| Crystal | System | Method | Remark | net Mo deposition per ALD cycle at 300 °C [atoms/nm²] | net Si deposition per ALD cycle at 300 °C [atoms/nm²] | net Mo deposition per ALD cycle at 400 °C [atoms/nm²] | net Si deposition per ALD cycle at 400 °C [atoms/nm²] |
|---|---|---|---|---|---|---|---|
| MoCl4/Si2Cl6/H2 thermal ALD of MoSi2 on Mo/Si-terminated tetragonal MoSi2(110) | doses: 10 Pa for 2 s then 100 Pa for 10 s then 100 Pa for 10 s, with 5 s purges | a mean-field microkinetic model on rev-vdW-DF2 (worse than guessing on published processes) | this model missed its lab check; some by-products' volatility is assumed; self-limited growth; the amount may depend on the film's assumed reach | 16 | 31 | 20 | 40 |